First-principles data

When monoclinic ReW$_{7}$Ca$_{7}$RbO$_{32}$ (space group P2) is calculated with r²SCANh, the calculated band gap is 4.18 eV.

We ran HSEsol on triclinic Mg$_{2}$Li$_{3}$NaGe$_{2}$Se$_{8}$ (space group P1) and found that its calculated band gap is 2.59 eV.

When monoclinic InBi$_{2}$Y$_{5}$S$_{12}$ (space group C2/c) is calculated with hybrid DFT (HSE06), the calculated band gap is 2.20 eV.

We ran DD-r²SCANH with spin-orbit coupling on ZnZrO3 (space group R3c) and found that its calculated band gap is 6.38 eV.

When Sr5LaV2O7N3 (space group P21) is calculated with hybrid DFT (HSE06), the calculated band gap is 2.15 eV.

We ran r²SCAN+rVV10 on Zn3Al2Ge3As8 (space group I-43m) and found that its calculated band gap is 0.50 eV.

We ran r²SCAN+rVV10 on GaAl4As5 (space group Cmc21) and found that its calculated band gap is 1.96 eV.

When CuMgHgAlTe4 (space group I-4) is calculated with hybrid DFT (HSE06), the calculated band gap is 1.67 eV.